{"compound": "Fe4As4TeSe3", "space_group": "P1", "method": "DFT-PBEsol", "ΔH_mix relative to FeAsTe (P21/c) and FeAsSe (P21/c) [meV/atom]": 18.02}